Calculated properties

When a (10-2) slab of Ni6ZnGa3 (P2_1/m) is calculated with r2SCAN meta-GGA, the adsorption energy of H2O by r2SCAN is -0.39 eV, the adsorption energy of NH3 by r2SCAN is -0.82 eV and the adsorption energy of H2O less that of NH3 by r2SCAN is 0.43 eV.

We ran r2SCAN meta-GGA on a (100) slab of Mn5GeSi2 (Cmcm) and found that its surface energy is 1.6 J/m².

We ran r2SCAN meta-GGA on Sn5O6 (Cc) and found that its shear modulus is 16 GPa and its Young's modulus is 39 GPa.

We ran HSE06 hybrid DFT on Cd2Si3Se8 (P-4) and found that its theoretical least direct gap is 2.80 eV and its theoretical band gap with spin-orbit coupling is 2.79 eV.

When Fe3Ge (Fm-3m) is calculated with r2SCAN meta-GGA, the mean energy of a set of vacancies is 0.28 eV.

We ran HSE06 hybrid DFT on Rb4Nb4Mo3O14 (P-6) and found that its theoretical least direct gap is 2.42 eV.

We ran DFT (PBEsol) on a (332) slab of Zr4NiGe (I422) (no spin) and found that its surface energy is 1.9 J/m².

When H at an interstitial site in pyrite-type zinc disulfide is calculated with r²SCAN, against HSE06's band edges, the defect's donor level, below the conduction-band bottom is 1.82 eV, the defect's acceptor level, above the valence-band top is 0.68 eV, the defect's deepest level, from the nearer band edge is 0.68 eV and the formation energy of interstitial H⁺ at the valence-band top is 1.05 eV.

When a (102) slab of CuHg2BS4 (I-4) is calculated with r2SCAN meta-GGA, the surface energy is 0.3 J/m².

When Pt2Sc23Ga7O48 (P1) is calculated with HSE06 hybrid DFT, the theoretical band gap is 2.7 eV.

When CaCo2Si2 (P4/nmm) is calculated with r2SCAN meta-GGA, the bulk modulus is 130 GPa.

We ran r²SCAN+rVV10 on CsPt3In4Ga2 (P3m1) and found that its density is 8.97 g/cm³, its energy above competing phases is 71 meV/atom, its cohesive energy is 4.06 eV/atom and its states at Fermi level is 0.44 per eV per atom.

When Pt2AuSn2Te2 (P-3m1) is calculated with r2SCAN meta-GGA, the density is 10.84 g/cm³, the energy above competing phases is 92 meV/atom, the cohesive energy is 4.09 eV/atom and the states at Fermi level is 0.37 per eV per atom.

We ran r2SCAN meta-GGA on ScSbS3 (Pnma) and found that its theoretical least direct gap is 1.79 eV.

We ran r2SCAN meta-GGA on MgHfSe3 (P-31m) and found that its volume is 24 Å³ per atom.

We ran RPA, on RPBE's structures on a (110) slab of NiCuZn2 (Fm-3m) (sites: 1) (remark: relaxed again to a volume 8% larger than its try's) and found that its adsorption energy of H in the RPA is -0.36 eV.